Simulation summary

Crystal  Space group  System  Theory  V(host + one N atom) − V(host) [Å³]  Change in total magnetic moment of the cell on adding one N atom [Bohr magnetons]
alpha-NbO2  I41/a, tetragonal  nitrogen interstitial (N_i)  r2SCAN  -3.6  1
Ti2HfN4  Cmcm, orthorhombic  nitrogen interstitial (N_i)  r2SCAN  8.8  0.00
GdBaO2  R-3m, rhombohedral  nitrogen interstitial (N_i)  r2SCAN  20.1  0.34
gamma-Ca2SiO4  Pnma, orthorhombic  nitrogen interstitial (N_i)  r2SCAN  8.0  1
Al5Pd6  Immm, orthorhombic  nitrogen interstitial (N_i)  r2SCAN  4.3  0.00